First-principles data

Crystal  System  Functional  Remark  E_initial (ref. neutral site + isolated H atom) [eV]  Transition-state energy referenced to the bare neutral site and an isolated H atom [eV]  Final-state energy relative to the neutral site and a free H atom [eV]
V_O defect in the interface region of SiO2 on Si(110)  5.0 Å into the amorphous SiO2 from interface 1, total charge 0, reaction: Si-Si + a free H atom → Si• + H-Si, or a bridge of H  HSE06  one path at one site in one model; not checked against measurements  0.13  1.26  -1.34